Calculated properties

* KCl(110) on top of GeSe(001): r2SCAN+rVV10 with HSE06 band edges valence band offset E$_v$(KCl) − E$_v$(GeSe) -3.06 eV, conduction band offset E$_c$(KCl) − E$_c$(GeSe) 2.20 eV